VTe2 (P-3m1): theory against experiment

Lattice constant a: calculated: rVV10 3.752 Å; r2SCAN+rVV10 3.706 Å; DFT (PBE) 3.605 Å | measured: 3.689 Å (CdI2 type)
Lattice constant c: calculated: DFT (PBE) 7.329 Å; r2SCAN+rVV10 6.526 Å; rVV10 6.542 Å | measured: 6.405 Å (CdI2 type)